First-principles data

Ti<sub>2</sub>V<sub>2</sub>Si<sub>2</sub>C in Cm by SG4 (remark: doubtful: it includes the strain energy of another functional's geometry) => excess enthalpy over a mechanical mixture of C2/m Ti<sub>2</sub>V<sub>2</sub>C<sub>3</sub> and C2/m Ti<sub>2</sub>V<sub>2</sub>Si<sub>3</sub> 73.15 meV per atom